DFT results

The (101) surface of Mn2Co4Ga2C (space group I4/mmm) (4.2 Å film) was studied in PBEsol+SOC, where its work function equals 4.86 eV.